DFT results

[DFT-HSE06] WPd2Au (R-3m): density of states within about 0.2 eV of the Fermi level = 0.640 states/eV per atom, mean Fermi velocity = 5.740 10⁵ m/s, elastic constant C11 = 245.6 GPa, elastic constant C12 = 263.5 GPa, elastic constant C13 = 116.0 GPa, elastic constant C33 = 304.9 GPa